DFT results

GGA-PBEsol gives the band of the Ge-Si stretch of SiH bonded to two Cl and Ge (mixed with the skeletal bend at SiH bonded to two Cl and Ge; one mode per cell) at the reacting site after the step SiH2Cl2(g) → SiHCl2* + H* (at neighbouring atoms of two dimers in one row (bare Ge and bare Ge)) on clean, 2×1-reconstructed (001) face of silicon (slab model with a cell area of 2.4 nm²) (remark: the product may have lower forms) an average length of the stretching bonds of 2.368 Å. r²SCAN+rVV10 predicts that the band of the antisymmetric Mo-C stretch of C bonded to Mo and O (mixed with the skeletal bend at C bonded to Mo and O; 2 modes per cell) at the reacting site after the step Mo(CO)6 → Mo(CO)5* + CO on β-Si3N4(0001) with 6.0 NH2 and 6.0 NH per nm² (1.5 nm² cell) (remark: the product may have lower forms) has an average length of the stretching bonds of 2.037 Å, a longitudinal interatomic force constant (Cartesian IFC) of the bond of 4.7 eV/Å² and a contribution of the assigned motion to the band of 64 %.